Calculated properties

Formula  Symmetry  System  Theory  Remark  Result
α-quartz germanium oxide  P3_121  substitutional phosphorus impurity at the germanium site complexed with a substitutional hafnium impurity at the germanium site, charge 0, spin 1/2, about C1 symmetry, nucleus: O with 2 Ge at 1.73 to 1.77 Å, 1.77 Å from the atom with the most spin  PBEsol on HSE06 geometries  this charge is never the stable one  ¹⁷O A_iso -101 MHz; A_dip(¹⁷O) (A∥ = A_iso + 2A_dip) -11.9 MHz; quadrupolar coupling constant χ of oxygen-17 -7.35 MHz; spin-up minus spin-down electron count in the atom's Voronoi cell 0.083 electrons
monoclinic ZrO2  P21/c  Sb on Zr's site, net spin 1 μB at charge 0 and 0 μB at charge -1  DFT-HSE06  one charge is never the lowest (negative U); the host also self-traps holes; such energies were too low in their lab check  E_em^vert (h⁺ capture, initial q = -1) 1.68 eV; vertical photoionisation energy for hole release from charge state 0 3.97 eV
amorphous In-Ga-Zn-O (In:Ga:Zn = 10:1:1)  -  O atom (bonded to 3 In and 1 Zn; 2.96 Å from the defect) at an O vacancy (charge +2; the missing O was bonded to 2 In and 1 Zn; nearest metals Zn at 2.2 Å, In at 2.3 Å, In at 2.9 Å, Ga at 3.0 Å and In at 3.6 Å)  HSE06 on r²SCAN geometries  such values missed their lab check; a learned potential made the glass  C_Q(¹⁷O) -1.70 MHz
C  Fd-3m  N on C's site next to Si on C's site, charge 0, spin 1/2, about Cs symmetry, nucleus: Si with 1 N at 1.65 Å and 3 C at 1.73 to 1.74 Å, part of the defect, 2.7 Å from the atom with the most spin  DFT-HSE06  -  spin-up minus spin-down electron count in the atom's Voronoi cell 0.003 electrons; p contribution to the site's PAW-sphere spin magnetisation -0.002 electrons; atomic d spin population ρ_d (PAW sphere) 0.002 electrons
clean Rh(111)  -  ordered monolayer of the phosphonic acid C6H2F5O3P (R-PO(OH)2 → RPO3H* + ½ H2, R = pentafluorophenyl), 2.68 molecules per nm², 1 per cell  r²SCAN+rVV10 on rev-vdW-DF2 geometries  not checked against measurements  reaction energy per molecule relative to the uncoated surface and gas-phase molecules (negative = favorable) -2.11 eV; work function of the unfunctionalized surface 5.24 eV
reaction SiH3CH3* → CH3* + SiH3* on Si-terminated tetragonal MoSi2(112) precovered with 4.0 N(CH3)2 per nm²  -  1.24 nm² cell  r²SCAN+rVV10//rev-vdW-DF2  the same calculation in rev-vdW-DF2 missed its lab check on clean surfaces' barriers; the barrier may be too low, as DFT didn't follow the whole path  barrier height from the adsorbed reactant to the transition state 1.95 eV; TS energy vs. gas-phase reactant 1.65 eV
bare Ta(110)  -  reaction NH3 → NH2* + H* (dissociative adsorption), 1.23 nm² cell  r²SCAN+rVV10  -  ΔZPE‡ (transition state minus adsorbed state) -0.21 eV; ZPE correction to the transition state energy, referenced to the separated reactants -0.11 eV; zero-point energy correction to the adsorption energy before reaction 0.10 eV; ZPE correction to the reaction energy, separated reactants → product -0.09 eV
amorphous indium gallium oxide with an atomic In:Ga ratio of 3:1  -  Ga atom (bonded to 6 O at 1.97 to 2.08 Å), defect-free, quenched sample 7  DFT-r2SCAN  such values missed their lab check; a learned potential made the glass  ⁷¹Ga quadrupole coupling constant (C_Q) -14.4 MHz; electric field gradient asymmetry parameter 0.06